[r2SCAN+SOC] Pd4 V3 [Cmmm, orthorhombic], Ag_Pd defect (15-fold site), 1 in every 16 substituted: substitution energy E_sub = 0.50 eV
[DFT (LDA)] K1 Lu1 O2 [P63/mmc, hexagonal], neutral K_i defect, 32-site supercell: calculated largest energy gap near the Fermi level = 3.310 eV, calculated HOMO-LUMO energy gap ΔEHL = 0.000 eV
[DFT-PBEsol] Al1 Pt1 U1(10-10) surface [P-62m, hexagonal], 17.8 Å thick film: surface energy per unit area = 1.90 J/m²
[DFT-PBEsol] Al2 Ni3 Pd1 Zr2 [P3m1, trigonal], Sn_Al defect (next to 3 Ni and 3 Pd), 1 in every 8 substituted: substitution energy E_sub = 0.40 eV